Computed values

formula; space group; case; functional; remark; result; expt.
ZrSiO4; Pmc2_1, #26; -; PBE; -; E_f -2.79 eV per atom; ZrSiO4 (phase not stated): formation enthalpy = -2034.7 kJ/mol, or -3.5147 eV/atom (298 K)
TiPbBa2O6; P4/mmm, #123; pressurized to 8 GPa; MACE-MPA-0 (machine-learned potential); -; average volume per atom 14.0 Å³ per atom; -
MoWP2Br2; P-6m2, #187; pressurized to 0.5 GPa; optB88-vdW; -; theoretical electronic band gap 0.00 eV; -
vacancy-ordered double perovskite Cs2SnCl6; Fm-3m; +2.4% biaxial strain in the (001) plane; r2SCANh; -; theoretical minimum direct band gap 3.960 eV; unstrained Cs2SnCl6 (vacancy-ordered double perovskite, Fm-3m): band gap = 3.9 eV
CoCu; P-6m2; -; optB88-vdW; doubtful: it includes the strain energy of another functional's geometry; E_f 0.16 eV per atom; -
PdAs2O6; P-31m, #162; -; PET-OMat-S (machine-learned potential); without LO-TO splitting; highest-frequency Γ mode without LO–TO splitting 678 cm⁻¹; -
HfSiC2; P3m1; -; PBE; -; average electron effective mass 0.57 m₀; -
Zn2CdO3; Cm, #8; -; PBE+D2; doubtful: it includes the strain energy of another functional's geometry; E_f -1.31 eV per atom; -